Computed values

| compound | space group | case | theory | calculated smallest direct gap [eV] |
|---|---|---|---|---|
| C₃Si | #156 | +2.4% shear strain between [0001] and [1-100] | HSE06@PBE | 4.641 |